Simulation summary

crystal & space group & theory & average Lu-site bond length (7 nearest neighbors) [angstrom] \\
\hline
LaLuO3 & P2_1/m & DFT-PBEsol & 2.332 \\